{"compound": "interstitial C at the asymmetric 64° grain boundary (8 -9 1 12)/(3 2 -5 -18) in hcp Ru", "system": "site ranked 32 of 106 from the most stable by a learned potential, 0.8 solute atoms per nm²", "method": "r2SCAN + Landauer transport", "remark": "this method missed its lab check on pure metals' clean boundaries", "specific resistance added to the clean boundary's [fΩ m²]": 0.021, "specific resistance [fΩ m²]": 0.712, "mean electron reflection probability (incident from the (8 -9 1 12) grain) [%]": 54.2, "mean electron reflection probability (incident from the (3 2 -5 -18) grain) [%]": 56.1, "Landauer conductance per area [×10¹⁵ S/m²]": 0.7743}
{"compound": "C at the Σ27 (115)[1-10] symmetric tilt grain boundary in fcc Cu", "system": "interstitial, 1.0 solute atoms per nm²", "method": "LAK + Landauer transport", "remark": "the same calculation in r2SCAN missed its lab check on pure metals' clean boundaries; may depend on the cell's size; may not be converged; the boundary changed form in its last relaxation", "specific resistance added to the clean boundary's [fΩ m²]": 0.119, "specific resistance [fΩ m²]": 0.243, "mean electron reflection probability [%]": 21.5, "Landauer conductance per area [×10¹⁵ S/m²]": 0.8839}
{"compound": "titanium-containing Σ = 7 (321)[-111] symmetrical tilt boundary in body-centred cubic Mo", "system": "substituting for Mo, 2.69 solute atoms per nm²", "method": "LAK + Landauer transport", "remark": "the same calculation in r2SCAN missed its lab check on pure metals' clean boundaries; the solute hardly binds there; the solute's site lies off the boundary plane; may not be converged", "specific resistance added to the clean boundary's [fΩ m²]": 0.108, "specific resistance [fΩ m²]": 0.910, "mean electron reflection probability [%]": 51.0, "Landauer conductance per area [×10¹⁵ S/m²]": 0.5607}
{"compound": "Zn substituting for Ru at the Σ3 (112)[1-10] symmetric tilt grain boundary in CsCl-type RuAl", "system": "4.59 solute atoms per nm²", "method": "LAK + Landauer transport", "remark": "the same calculation in r2SCAN missed its lab check on pure metals' clean boundaries; the solute changed the boundary's structure; may not be converged", "specific resistance added to the clean boundary's [fΩ m²]": 1, "specific resistance [fΩ m²]": 1.70, "mean electron reflection probability [%]": 69.9, "Landauer conductance per area [×10¹⁵ S/m²]": 0.4109}
{"compound": "W substituting for Ni at the Σ3 (112)[1-10] symmetric tilt grain boundary in CsCl-type NiAl", "system": "2.49 solute atoms per nm²", "method": "r2SCAN + Landauer transport", "remark": "this method missed its lab check on pure metals' clean boundaries; may not be converged", "specific resistance added to the clean boundary's [fΩ m²]": 0.448, "specific resistance [fΩ m²]": 0.739, "mean electron reflection probability [%]": 43.6, "Landauer conductance per area [×10¹⁵ S/m²]": 0.5903}
{"compound": "interstitial H at the (111) twin boundary in MnP-type NiSi", "system": "0.88 solute atoms per nm²", "method": "r2SCAN + Landauer transport", "remark": "this method missed its lab check on pure metals' clean boundaries; may not be converged", "specific resistance added to the clean boundary's [fΩ m²]": 0.030, "specific resistance [fΩ m²]": 1.58, "mean electron reflection probability [%]": 49.2, "Landauer conductance per area [×10¹⁵ S/m²]": 0.3111}
{"compound": "C at the Σ3 (112)[1-10] symmetric tilt grain boundary in fcc Rh", "system": "interstitial, 1.41 solute atoms per nm²", "method": "PBEsol + Landauer transport", "remark": "the same calculation in r2SCAN missed its lab check on pure metals' clean boundaries; may not be converged", "specific resistance added to the clean boundary's [fΩ m²]": -0.003, "specific resistance [fΩ m²]": 0.383, "mean electron reflection probability [%]": 46.7, "Landauer conductance per area [×10¹⁵ S/m²]": 1.222}
{"compound": "Cl at the Σ5 (310)[001] symmetric tilt grain boundary in fcc Ir", "system": "substituting for Ir, 4.28 solute atoms per nm²", "method": "LAK + Landauer transport", "remark": "the same calculation in r2SCAN missed its lab check on pure metals' clean boundaries; the solute changed the boundary's structure; the functionals differ widely on the added resistance; may not be converged", "specific resistance added to the clean boundary's [fΩ m²]": 0.153, "specific resistance [fΩ m²]": 0.972, "mean electron reflection probability [%]": 66.2, "Landauer conductance per area [×10¹⁵ S/m²]": 0.6809}